First-principles data

With r2SCAN molecular dynamics, we obtain for the recoil ejection of Cl from the surface of chlorinated monoclinic HfO2(-111), with 2.3 terminal Cl and 6.9 bridging Cl per nm² (kick 25° from the outward normal at a random open azimuth to the Cl atom, which has 1 Cl-Hf bond to the surface and is outermost, 1.31 nm² cell at 0 K) (remark: not checked against measurements; the fragment may still share charge with the slab where its flight was stopped) a minimum recoil energy for ejection of 5.85 eV and a threshold recoil energy divided by the unrelaxed removal energy of 1.11. Calculations on the gas-phase reaction Si(iPr)(OMe)3 → Si(OMe)3 + iPr with ωB97M-V//PBE0-D3(BJ) yield a bond dissociation enthalpy at 298 K of 382.0 kJ/mol, a ΔrG (298 K, 1 bar) of 323 kJ/mol, a ΔrG (500 K, 1 bar) of 282 kJ/mol and a ΔrG (700 K, 1 bar) of 241 kJ/mol. Calculations on gaseous WMe3⁻ (triplet, anion of: trimethyltungsten) with r2SCAN-D4//ωB97X-D3(BJ) yield a change in electronic energy from triplet to quintet of 0.38 eV. With r2SCAN, we obtain for an O atom (bonded to 2 In and 1 Ga; 2.85 Å from the defect) at an O vacancy (charge +2; the missing O was bonded to 1 In and 2 Ga; nearest metals In at 2.0 Å, Ga at 2.7 Å, Ga at 3.0 Å, Ga at 3.2 Å and Ga at 3.7 Å) in InGaZnO4 (amorphous, low density, 4.75 g/cm³) (remark: not checked against measurements; a learned potential made the glass; includes a lasting rearrangement of the glass; without the cell's charged background, about 0.2 eV higher per unit of positive charge; with the core hole its sign may differ) an initial-state contribution to the O 1s binding energy shift from the average over O atoms in the defect-free film of 0.51 eV and an O 1s binding energy shift in the initial-state approximation, relative to the same atom without the defect of 0.07 eV. With transition-state theory on HSE06-D3(BJ)//r2SCAN+rVV10, we obtain for the reaction O-Hf(OMe)3* + H2S → O-Hf(OMe)2(SH)* + MeOH (co-reactant's ligand exchange; following O-H* + Hf(OMe)4 → O-Hf(OMe)3* + MeOH; the grafted Hf is bonded to one O and one OH of the surface) on silanol-terminated SiO2(101) in the α-cristobalite structure, αOH = 4.9 OH/nm² (single silanols only) (1.63 nm² supercell) (remark: r2SCAN+rVV10 missed its lab check on barriers; the products lie above the transition state) a log10[k(300 °C)/s⁻¹], starting from the adsorbed state of 10.1 and a log10[k(400 °C)/s⁻¹], starting from the adsorbed state of 10.3. Calculations on the dissociation of adsorbed CH3C(C)CH2 into adsorbed CH3C(C)CH and H on Ru(0001) with harmonic transition-state theory on optB88-vdW//rev-vdW-DF2 (remark: the same calculation in rev-vdW-DF2 missed its lab check on barriers) yield a log10 kf(200 °C) in s⁻¹ of 10.1, a log10 kf(300 °C) in s⁻¹ of 10.7, a log10 kf(400 °C) in s⁻¹ of 11.1 and a log10 of the reverse rate coefficient in s⁻¹ per surface site at 300 °C, for unit coverages of the reacting species of 7.9. Calculations on nickeline (NiAs) (P6_3/mmc) with r2SCAN + Boltzmann transport with electron-phonon scattering (remark: this method missed its lab check on Hall coefficients for a constant mean free path; the lattice has imaginary phonons at 295 K in one or more functionals) yield a weak-field ordinary Hall coefficient at 295 K with the magnetic field along the a axis of -0.238 ×10⁻¹⁰ m³/C, a low-field ordinary Hall coefficient RH at 295 K for B ∥ c of -1.43 ×10⁻¹⁰ m³/C, an ordinary RH at 295 K (low-field limit, directional average, negative if electron-like) of -0.634 ×10⁻¹⁰ m³/C and a 295 K Hall mobility calculated from directional means (phonon scattering only) of 4.3 cm²/Vs. Calculations on the reaction [C5H7O2]* + MoCp2H2 → H* + [C5H7O2]MoH(C5H5)2 (MoCp2H2 = bis(cyclopentadienyl)dihydridomolybdenum) at a full inhibitor layer of acetylacetone (enol) (bound by Hacac + OH* → C5H7O2* + H2O; 3.6 per nm²) on amorphous Al2O3 with 7.2 OH per nm² (1.11 nm² cell, gas at 10 Pa) with transition-state theory on r2SCAN+rVV10 (remark: not checked against measurements; from a constrained structure, not a true saddle; one patch of a glass that a learned potential made; the slab has a lower form; with estimated vibrations) yield a log10(ν / s⁻¹) of the reaction out of the adsorbed state at 250 °C of 12.3 and a log10(k/s⁻¹) from the adsorbed state at 250 °C of -71.6.